Computed values

HSE06 hybrid DFT run on cubic MoFe4Ru (space group F-43m) finished: theoretical energy gap = 0.00 eV